Simulation summary

iron gallium boride Fe2GaB2 in P2/m by DFT-r2SCAN → DOS near EF (about ±0.4 eV) 0.256 states/eV per atom, spin polarization ratio near the Fermi energy -4.59 %, max. Γ phonon freq. (computed cell) 921.0 cm-1, maximum site-projected spin moment 1.609 Bohr magnetons
tin hafnium germanide SnHfGe2 in P3m1 by DFT-r2SCAN → lowest zone-center optical phonon frequency (negative if imaginary) 14.08 cm-1
intermetallic MgLaScCd in F-43m by DFT-PBEsol → DOS near EF (about ±0.2 eV) 1.220 states/eV per atom, ⟨vF⟩ 2.470 10⁵ m/s
intermetallic TiHfNi in Fmmm by HSE12+SOC → DOS near EF (about ±0.2 eV) 0.535 states/eV per atom
Ag2ZnSiS2Te2 in Fmm2 by PET-OMAD-S (machine-learned potential) → polycrystalline shear modulus in the Voigt-Reuss-Hill approximation 13.50 GPa, Young's modulus (Voigt–Reuss–Hill average) 37.47 GPa, VRH Poisson's ratio 0.388, longitudinal wave velocity of the polycrystalline aggregate 3.719 km/s, polycrystalline shear wave velocity 1.590 km/s, θD from the mean sound velocity 184.4 K
intermetallic ZrCuGa5 in P4/mmm by DFT-PBEsol → mass density 7.244 g/cm3, mean NN distance 2.591 Å, unit cell dimension a 4.195 Å, c-axis lattice parameter 6.557 Å, mean bond length between the Cu site and its 8 nearest neighbours 2.481 Å
A15 Mo3Pt by DFT-PBEsol → incompressibility 292 GPa
Au7Cu in Fmmm by PET-OMAD-S (machine-learned potential) → polycrystalline shear modulus in the Voigt-Reuss-Hill approximation 21.85 GPa, Young's modulus (Voigt–Reuss–Hill average) 62.72 GPa, VRH Poisson's ratio 0.435, longitudinal wave velocity of the polycrystalline aggregate 3.230 km/s, polycrystalline shear wave velocity 1.092 km/s, θD from the mean sound velocity 145.7 K